{"formula": "MoSe2TaTe2", "case": "two-dimensional crystal", "xc": "WC", "remark": "doubtful", "mean density of states in a window of roughly ±0.4 eV centred on EF [states/eV per atom]": 0.546}
{"formula": "Ti2NbTaAl8", "sg": "Cm", "xc": "r²SCAN", "mean density of states in a window of roughly ±0.4 eV centred on EF [states/eV per atom]": 0.396}
{"formula": "Al2Zn", "sg": "P-3m1", "xc": "GGA-PBEsol", "mean density of states in a window of roughly ±0.4 eV centred on EF [states/eV per atom]": 0.380}
{"formula": "C7GeSi8", "sg": "Pm", "case": "B_Si (site 1 of 8), 1 of 16 replaced", "xc": "r²SCAN", "mean density of states in a window of roughly ±0.4 eV centred on EF [states/eV per atom]": 0.014}
{"formula": "Pt3Si2", "sg": "Cmcm", "xc": "GGA-PBE", "mean density of states in a window of roughly ±0.4 eV centred on EF [states/eV per atom]": 0.339}
{"formula": "ordered Sn0.5Ge0.5", "sg": "Fmmm", "case": "Zn_Ge, doped with 10% zinc and biaxially strained by +3% in the (001) plane", "xc": "r²SCAN", "mean density of states in a window of roughly ±0.4 eV centred on EF [states/eV per atom]": 0.394}
{"formula": "LuSiTi", "sg": "P4/nmm", "xc": "r2SCAN+D3(BJ)", "mean density of states in a window of roughly ±0.4 eV centred on EF [states/eV per atom]": 0.800}
{"formula": "CGe3Si4", "sg": "P-43m", "case": "V_Ge^×, supercell of 32 atoms", "xc": "optB86b-vdW", "mean density of states in a window of roughly ±0.4 eV centred on EF [states/eV per atom]": 0.244}
{"formula": "LaFeSi", "sg": "P4/nmm", "xc": "GGA-PBE", "mean density of states in a window of roughly ±0.4 eV centred on EF [states/eV per atom]": 0.857}
{"formula": "manganese diboride", "sg": "P6/mmm", "case": "O_B, 1 of 16 replaced", "xc": "r²SCAN", "mean density of states in a window of roughly ±0.4 eV centred on EF [states/eV per atom]": 0.209, "degree of spin polarisation around EF [%]": 2.36, "total magnetic moment per cell [μB]": 0.725, "largest local spin magnetic moment μ_spin [μB]": 3.348}
{"formula": "C54 TiGe2", "sg": "Fddd", "xc": "SCAN", "mean density of states in a window of roughly ±0.4 eV centred on EF [states/eV per atom]": 0.358}
{"formula": "Al6TaTi", "sg": "Cmmm", "case": "Cd_Al (site 3 of 3), doped at 1 in 24, biaxially strained by +1.5% in the (001) plane (tetragonal {110})", "xc": "GGA-PBE", "mean density of states in a window of roughly ±0.4 eV centred on EF [states/eV per atom]": 0.349}
{"formula": "C2HfTa", "sg": "P4/mmm", "case": "F_C (next to 2 Hf and 4 Ta), 1 of 16 replaced", "xc": "GGA-PBEsol", "mean density of states in a window of roughly ±0.4 eV centred on EF [states/eV per atom]": 0.284}
{"formula": "Si2Tc2Th", "sg": "I4/mmm", "case": "Si_Tc^×, biaxial ε∥ = +1.6%, (001) plane in the ordered lattice's basis, cell size 25 atoms", "xc": "AM05", "mean density of states in a window of roughly ±0.4 eV centred on EF [states/eV per atom]": 0.765}
{"formula": "Al2C4Ta3Ti3", "sg": "P3m1", "case": "V_C^× (site 2 of 4), supercell of 48 atoms", "xc": "r²SCAN", "mean density of states in a window of roughly ±0.4 eV centred on EF [states/eV per atom]": 0.388}
{"formula": "Li2Mg(1 0 0) surface", "sg": "Cmcm", "case": "slab thickness = 9.8 Å", "xc": "BLYP", "mean density of states in a window of roughly ±0.4 eV centred on EF [states/eV per atom]": 0.517}